Calculated properties

MgTe [R$\bar{3}$m] by r2SCAN+rVV10 -> highest phonon frequency 302 cm-1, highest longitudinal phonon frequency at gamma 298 cm-1, mean phonon frequency 159 cm-1, Debye temperature of the mean phonon frequency 304 K, widest phonon gap 68 cm-1, zero point energy 29.5 meV/atom; vs expt.: MgTe (phase not stated): zone-centre LO phonon = 292 cm⁻¹ (300 K, Raman spectroscopy)
InRbS$_{2}$ [I4/mcm] by r2SCAN+rVV10 -> highest phonon frequency 340 cm-1, mean phonon frequency 164 cm-1, Debye temperature of the mean phonon frequency 315 K, widest phonon gap 62 cm-1, zero point energy 30.5 meV/atom, isochoric specific heat at 298 K 0.353 J/(g K)
In$_{2}$Zr [I4$_{1}$/amd] by DFT-r2SCAN -> highest phonon frequency 201 cm-1, mean phonon frequency 125 cm-1, Debye temperature of the mean phonon frequency 240 K, widest phonon gap 0 cm-1, zero point energy 23.3 meV/atom, isochoric specific heat at 298 K 0.226 J/(g K)
VTaZrO$_{6}$ [P4$_{2}$nm] by r2SCAN+U -> highest phonon frequency 831 cm-1, mean phonon frequency 362 cm-1, Debye temperature of the mean phonon frequency 694 K, widest phonon gap 36 cm-1, zero point energy 67.3 meV/atom, isochoric specific heat at 298 K 0.409 J/(g K)
α-GaLi$_{5}$O$_{4}$ by DFT-r2SCAN -> highest phonon frequency 758 cm-1, highest longitudinal phonon frequency at gamma 758 cm-1, mean phonon frequency 414 cm-1, Debye temperature of the mean phonon frequency 795 K, widest phonon gap 24 cm-1, zero point energy 77.1 meV/atom
CrB-type VB by DFT-r2SCAN -> highest phonon frequency 818 cm-1, mean phonon frequency 478 cm-1, Debye temperature of the mean phonon frequency 917 K, widest phonon gap 142 cm-1, zero point energy 88.9 meV/atom, isochoric specific heat at 298 K 0.527 J/(g K)
CrBaAsO$_{6}$ [P312] by r2SCAN+U -> highest phonon frequency 744 cm-1, highest longitudinal phonon frequency at gamma 737 cm-1, mean phonon frequency 390 cm-1, Debye temperature of the mean phonon frequency 748 K, widest phonon gap 38 cm-1, zero point energy 72.5 meV/atom
Aurivillius-phase Ta$_{2}$Bi$_{2}$SrO$_{9}$ [Cmc2$_{1}$] by DFT-r2SCAN -> highest phonon frequency 922 cm-1, mean phonon frequency 312 cm-1, Debye temperature of the mean phonon frequency 599 K, widest phonon gap 0 cm-1, zero point energy 58.1 meV/atom, isochoric specific heat at 298 K 0.278 J/(g K)
Ca2BiSbO6 [R3] by DFT-r2SCAN -> highest phonon frequency 667 cm-1, highest longitudinal phonon frequency at gamma 662 cm-1, mean phonon frequency 308 cm-1, Debye temperature of the mean phonon frequency 592 K, widest phonon gap 40 cm-1, zero point energy 57.4 meV/atom
ZrFe$_{2}$Sr$_{3}$O$_{9}$ [P$\bar{3}$m1] by r2SCAN+U (remark: has imaginary modes; may be too low, without LO-TO splitting) -> highest phonon frequency 815 cm-1
ScAl3N4 [Cm] by DFT-r2SCAN -> highest phonon frequency 869 cm-1, highest longitudinal phonon frequency at gamma 869 cm-1, mean phonon frequency 484 cm-1, Debye temperature of the mean phonon frequency 929 K, widest phonon gap 21 cm-1, zero point energy 90.1 meV/atom
SrSeO$_{4}$ [Cmcm] by DFT-r2SCAN -> highest phonon frequency 944 cm-1, highest longitudinal phonon frequency at gamma 944 cm-1, mean phonon frequency 369 cm-1, Debye temperature of the mean phonon frequency 707 K, widest phonon gap 353 cm-1, zero point energy 68.6 meV/atom